Computed values

Q: What does DFT-HSE06 give for B on a lattice site adjacent to the Si self-interstitial (B_{Si}–Si_{i}) in diamond cubic elemental silicon in Fd-3m (charge 0, spin 1/2, about Cs symmetry, nucleus: Si with 1 B at 1.98 Å and 3 Si at 2.36 to 2.53 Å, part of the defect, 1.98 Å from the atom with the most spin) (remark: this charge is never the stable one; the isotropic part lacks core polarization)?
A: The smallest-magnitude principal value of the ²⁹Si hyperfine tensor is -15.8 MHz, the middle principal silicon-29 HFC value by magnitude is -18.4 MHz and the ²⁹Si HF tensor principal value A_ii (largest in magnitude) is -52.6 MHz.